First-principles data

Crystal & Space group & Case & expt. & Method & Result \\
\hline
Be$_{2}$GeSiAs$_{4}$ & No. 4 & - & - & r2SCAN+rVV10 & shear modulus 61 GPa; Young's modulus 146 GPa \\
α-Ta2C & P-3m1 & - & density 15.1 g/cm³ (298 K); Ta2C (hexagonal): cohesive energy 8.58 eV per atom (atomization energy from thermochemical data at 298 K) & r²SCAN & density 14.99 g/cm³; cohesive energy 8.54 eV/atom; states at Fermi level 0.21 per eV per atom \\
Y3Ni8Ge8 & C2/m & - & - & r²SCAN & density 7.57 g/cm³; energy above competing phases 55 meV/atom; cohesive energy 4.81 eV/atom; states at Fermi level 0.48 per eV per atom \\
Sc$_{6}$UN$_{8}$ & No. 225 & (311) surface & - & r²SCAN & surface energy 1.78 J/m2 \\